First-principles data

* the reaction Ru(C2H5)* + O* → Ru(CH3CH)* + OH* on Ru(10-15): rev-vdW-DF2 (remark: this method puts whole depositions too far uphill) reaction energy relative to isolated adsorbed species, without coadsorbate interactions 0.12 eV
* CH₂CH(CH₂)O* + O* → CH₂CH(CH)O* + OH* step on the (321) surface of Mo: rev-vdW-DF2 (remark: not checked against measurements) reaction energy relative to isolated adsorbed species, without coadsorbate interactions 0.57 eV
* dissociation of adsorbed AlH₃Cl into adsorbed AlH₂Cl and H on W(110): optB88-vdW//rev-vdW-DF2 (remark: this method puts whole depositions too far uphill) reaction energy relative to isolated adsorbed species, without coadsorbate interactions -0.18 eV
* non-crystalline LaAlO₃, reaction La-O + NH3 → La-NH2 + H-O of one molecule with one La-O bond, minimum over the sampled bonds of this type: r²SCAN+rVV10 (remark: this method missed its lab check on reaction energies; a learned potential made the glass; the search is unsure in glasses with a metal; the attacked bond doesn't fully break) ΔE_r with respect to the isolated gas molecule and the empty glass host (exothermic if < 0) -0.80 eV
* the reaction CH3I* → CH3* + I* on Cu(111): RPBE//rev-vdW-DF2 (remark: not checked against measurements) reaction energy relative to isolated adsorbed species, without coadsorbate interactions -0.73 eV
* the reaction SiIN(C(CH3)(NCH3))(CH3)* → SiN(C(CH3)(NCH3))(CH3)* + I* on Si-terminated MnP-type RhSi(011) (axes b < a < c): RPBE//rev-vdW-DF2 (remark: not checked against measurements) reaction energy relative to isolated adsorbed species, without coadsorbate interactions -0.22 eV
* amorphous SiO₂ with 4.1 OH/nm², reaction O-H* + Mo(NMe2)4 → O-Mo(NMe2)3* + HNMe2 (Mo(NMe2)4 = tetrakis(dimethylamido)molybdenum) at a full inhibitor layer of (dimethylamino)trimethylsilane (bound by SiMe3(NMe2) + H* → SiC3H9* + C2H7N; 2.8 per nm²), 1.45 nm² surface unit cell: rev-vdW-DF2//r²SCAN+rVV10 (remark: not checked against measurements; one patch of a glass that a learned potential made; the slab has a lower form) reaction energy from the separated reactants to the adsorbed products 1.52 eV, energy of the separated products relative to the separated reactants 0.95 eV
* hydroxylated wurtzite ZnO(0001), with 5.6 bridging OH per nm², reaction O-H* + SiMe3(NMe2) → O-SiMe3* + HNMe2 (first ligand exchange), 1.08 nm² cell: rev-vdW-DF2//r²SCAN+rVV10 (remark: not checked against measurements; the polar slab has an unscreened field) overall reaction energy, from separated reactants to separated products -0.87 eV, E(adsorbed products) − E(separated reactants), before desorption -1.29 eV, energy needed to release the adsorbed product into the gas phase 0.42 eV
* dissociation of adsorbed CH₂NH₂ into adsorbed CH₂NH and H on Ir(111): r²SCAN+rVV10//rev-vdW-DF2 (remark: not checked against measurements) reaction energy relative to isolated adsorbed species, without coadsorbate interactions 0.11 eV
* fluorinated α-Al2O3(0001), with 15.3 F per nm², ligand transfer F* + SiHCl(CH3)2 → Cl* + SiHF(CH3)2, which hands Cl to a top Al atom (originally bonded to 3 O and 3 F), 1.37 nm² cell: ωB97M-V//r²SCAN+rVV10 (remark: not checked against measurements; a surface atom is also pulled from its site) energy of the adsorbed products relative to the separated reactants, before desorption 1.43 eV
* amorphous As2Se3, reaction As-As + H2O → As-OH + H-As of one molecule with one As-As bond, at one 2.48 Å bond picked as typical, with the attacked As bonded to 2 Se and 1 As, and the leaving As to 2 Se and 1 As at angles of 87° and 88° to the bond: r²SCAN on r²SCAN+rVV10 geometries (remark: the same calculation in r2SCAN+rVV10 missed its lab check on reaction energies; a learned potential made the glass) ΔE_r with respect to the isolated gas molecule and the empty glass host (exothermic if < 0) 1.10 eV
* non-crystalline Al₂SiO₅, reaction Si-O + H2O → Si-OH + H-O of one molecule with one Si-O bond, at one 1.61 Å bond chosen for a low-energy saddle point, where the Si under attack has 4 O neighbours and the leaving O has 1 Si and 1 Al, its other bond lying at 122° to this one: rev-vdW-DF2 on r²SCAN+rVV10 geometries (remark: the same calculation in r2SCAN+rVV10 missed its lab check on reaction energies; a learned potential made the glass; other bonds change too; the search is unsure in glasses with a metal; the attacked bond doesn't fully break) ΔE_r with respect to the isolated gas molecule and the empty glass host (exothermic if < 0) -0.35 eV
* reaction Ti(N(CH3)2)Cp(NH)* → Ti(HN(CH3)2)CpN* on N/Ti-terminated TiN(100): r²SCAN+rVV10//rev-vdW-DF2 (remark: this method puts whole depositions too far uphill) reaction energy relative to isolated adsorbed species, without coadsorbate interactions 1.71 eV
* SiClF₃_ads → SiClF₂_ads + F_ads on silicon-terminated Mo₃Si(110): RPBE//rev-vdW-DF2 (remark: not checked against measurements) reaction energy relative to isolated adsorbed species, without coadsorbate interactions -0.43 eV
* SiCl₂SiCl₃* fragmentation step giving SiCl₃* + SiCl₂* on a CoSi₂(110) slab with an Co/Si mixed termination: rev-vdW-DF2 (remark: not checked against measurements) reaction energy relative to isolated adsorbed species, without coadsorbate interactions -0.40 eV
* dimerized Si(100)-(2×1) surface saturated with one H atom per dimer atom, reaction Si-H* + Hf(MeCp)2Me(OMe) → Si-OMe* + HfH(MeCp)2Me (Hf(MeCp)2Me(OMe) = methoxo(methyl)bis(methylcyclopentadienyl)hafnium), 1.18 nm² surface unit cell: HSE06-D3(BJ)//r²SCAN+rVV10 (remark: not checked against measurements) energy of the separated products relative to the separated reactants 0.60 eV
* COH_ads → CO_ads + H_ads on aluminum-terminated Al₃Ti(110): RPBE//rev-vdW-DF2 (remark: not checked against measurements) reaction energy relative to isolated adsorbed species, without coadsorbate interactions -0.80 eV
* ZrN(100) at zero adsorbate coverage, etch step HBr(g) → Br (on 1 Zr) + H (on 1 N) (HBr splitting its H-Br bond, starting over Zr and N), surface unit cell of 1.36 nm²: rev-vdW-DF2//r²SCAN+rVV10 (remark: not checked against measurements) reaction energy relative to the separated reactants -1.80 eV
* surface reaction CHNH* → HCN* + H* on the Al-terminated γ-TiAl(110) surface: optB88-vdW//rev-vdW-DF2 (remark: not checked against measurements) reaction energy relative to isolated adsorbed species, without coadsorbate interactions -0.86 eV
* CH₂CH* + O* → C₂H₂* + OH* step on the (0001) surface of Co: optB88-vdW//rev-vdW-DF2 (remark: not checked against measurements) reaction energy relative to isolated adsorbed species, without coadsorbate interactions -0.39 eV
* reaction TiCpCl* → TiCl* + (Cp)* on Si-terminated C54-TiSi2(111): optB88-vdW//rev-vdW-DF2 (remark: this method puts whole depositions too far uphill; the surface itself rearranges) reaction energy relative to isolated adsorbed species, without coadsorbate interactions 0.55 eV
* β-Si₃N₄ (0001) surface with NH₂ and NH densities of 6.0 and 6.0 nm⁻², respectively, reaction N-H* + SiMe3(NEt2) → N-SiMe3* + HNEt2 (first ligand exchange), surface cell area 1.50 nm²: HSE06-D3(BJ)//r²SCAN+rVV10 (remark: not checked against measurements; the by-product is still bonded) E(adsorbed products) − E(separated reactants), before desorption 0.98 eV
* the reaction Rh(CH2CHCH2)2* + H* → Rh(CH2CHCH2)* + CH3CHCH2* on Rh(211): RPBE//rev-vdW-DF2 (remark: this method puts whole depositions too far uphill) reaction energy relative to isolated adsorbed species, without coadsorbate interactions -0.38 eV
* reaction Co(Me-amd)* → Co* + Me-amd* on Co/Si-terminated CoSi(100), Me-amd: N,N'-dimethylacetamidinate: optB88-vdW//rev-vdW-DF2 (remark: this method puts whole depositions too far uphill) reaction energy relative to isolated adsorbed species, without coadsorbate interactions 0.32 eV
* the reaction SiHBr3* → SiBr3* + H* on Si-terminated NbSi2(10-12): r²SCAN+rVV10//rev-vdW-DF2 (remark: not checked against measurements) reaction energy relative to isolated adsorbed species, without coadsorbate interactions -1.13 eV
* amorphous TiO2 with 4.1 OH per nm², reaction O-[C5H13O2Si]* + Hf(NMe2)4 → O-Hf(NMe2)3* + [C5H13O2Si]NMe2 (Hf(NMe2)4 = tetrakis(dimethylamido)hafnium) at a full inhibitor layer of trimethoxy(propyl)silane (bound by Si(nPr)(OMe)3 + H* → SiC5H13O2* + CH4O; 2.0 per nm²), 1.46 nm² cell: r²SCAN+rVV10 (remark: not checked against measurements; one patch of a glass that a learned potential made; the separated products may be too high) energy of the separated products relative to the separated reactants -0.34 eV
* reaction of adsorbed Ta(NH)I₅ with adsorbed H to form adsorbed Ta(NH)I₄ and HI on the N-terminated (10-11) surface of ε-TaN: optB88-vdW//rev-vdW-DF2 (remark: this method puts whole depositions too far uphill; a pose with a barely broken bond is lower) reaction energy relative to isolated adsorbed species, without coadsorbate interactions -1.36 eV
* dissociation of CH₃NC* into CH₃* and CN* on Mo/N-terminated β-Mo₂N(001): rev-vdW-DF2 (remark: not checked against measurements) reaction energy relative to isolated adsorbed species, without coadsorbate interactions -0.23 eV
* breakdown of CCCHCHCC already adsorbed on Al/Ni-terminated NiAl(110) into CCHCHCC* and adsorbed C: RPBE//rev-vdW-DF2 (remark: not checked against measurements) reaction energy relative to isolated adsorbed species, without coadsorbate interactions 0.55 eV
* SiF₃I_ads → SiF₃_ads + I_ads on silicon-terminated TaSi₂(10-12): rev-vdW-DF2 (remark: not checked against measurements; the surface itself rearranges) reaction energy relative to isolated adsorbed species, without coadsorbate interactions -1.33 eV
* a-MoO₃ surface (4.1 OH nm⁻²) representing the native oxide of molybdenum, reaction O-[C6H11]* + HfCl4 → O-HfCl3* + [C6H11]Cl at a full inhibitor layer of 3-hexyne (bound by hexyne + H* → C6H11*; 2.7 per nm²), less one molecule per cell,, 1.46 nm² surface unit cell: optB88-vdW//r²SCAN+rVV10 (remark: not checked against measurements; one patch of a glass that a learned potential made) reaction energy from the separated reactants to the adsorbed products 0.12 eV, energy of the separated products relative to the separated reactants 0.94 eV
* CH₃CH₂CHC* → CH₃CHCHC* + H* on the Si-terminated tetragonal WSi₂(112) surface: optB88-vdW//rev-vdW-DF2 (remark: not checked against measurements) reaction energy relative to isolated adsorbed species, without coadsorbate interactions -0.64 eV